DFT results

BaSi(PO$_{4}$)$_{2}$ [C2/m, No. 12] | HSE06 | theoretical minimum vertical gap between the valence and conduction bands: 7.47 eV